First-principles data

Rb2CoPdCl6 in R-3m
functional: r²SCAN+U
average net Bader charge per Rb atom: 0.88 e
average net Bader charge per Co atom: 1.27 e
average net Bader charge per Pd atom: 0.89 e
average net Bader charge per Cl atom: -0.65 e

IrHoGe$_2$ in Immm
functional: r2SCAN
average net Bader charge per Ho atom: 1.67 e
average net Bader charge per Ir atom: -1.39 e
average net Bader charge per Ge atom: -0.14 e